Calculated properties

When C4Cl3CoO4Si (space group R3) is calculated with HSE06+D3(BJ), the calculated direct band gap is 5.430 eV, the polycrystalline shear modulus in the Voigt-Reuss-Hill approximation is 3.25 GPa, the E_Hill is 8.57 GPa, the elastic constant C11 is 13.44 GPa, the elastic constant C12 is 7.56 GPa and the elastic constant C13 is 1.97 GPa. We ran r2SCAN on Mg2CdZnO4 (space group P3m1) (+1.2% biaxial strain in the (0001) plane) (remark: doubtful) and found that its static dielectric constant ε0 is 8. When TiAl3-type Pd3In (space group I4/mmm) (+3.6% shear strain between [100] and [001]) is calculated with SOGGA, the density of electronic states g(E) within roughly 0.2 eV on either side of the Fermi level is 0.452 states/eV per atom, the mean Fermi velocity ⟨vF⟩ is 5.771 10⁵ m/s, the elastic strain energy is 6.049 meV per atom and the shear component of the stress tensor is 3.450 GPa. When WRhNi2 (space group P4/mmm) (on the lattice of TaRhNi2) is calculated with LDA, the density of electronic states g(E) within roughly 0.2 eV on either side of the Fermi level is 1.366 states/eV per atom, the mean Fermi velocity ⟨vF⟩ is 2.179 10⁵ m/s and the largest on-site spin moment is 0.000 μB. When LaY4 (space group R-3m) is calculated with rVV10, the density of electronic states g(E) within roughly 0.2 eV on either side of the Fermi level is 1.594 states/eV per atom. We ran WC on Cd3Zn2Se2Te3 (space group R3m) (+4.5% shear strain between [1-100] and [0001]) and found that its mh* (harmonic average over directions) is 0.183 m0. When In3AlP2Sb2 (space group Amm2) is calculated with PET-OMAD-S (machine-learned potential), the cell volume per atom is 28 A^3/atom. We ran r²SCAN0 on t-hafnium oxide and found that its calculated energy band gap is 7.5 eV. In experiments on HfO2 (phase not stated), the band gap is 5.8 eV (approximate value). We ran r2SCAN on Zr3Ga4 (space group Immm) and found that its cell volume per atom is 19 A^3/atom. When YLuAl2O6 (space group P4/mmm) is calculated with PBEsol (remark: without LO-TO splitting), the ω_max(Γ) is 838 1/cm. We ran PET-MAD-S 1.6+D3(BJ) (machine-learned potential) on W2MoS4Te2 (space group Cm) and found that its formation energy per atom is -0.7 eV/atom. When Sn3Sb2Se3Te3 (space group C2/m) is calculated with MACE-MPA-0 (machine-learned potential), the lowest Γ-point phonon frequency excluding acoustic modes (imaginary reported as negative) is -80.73 1/cm.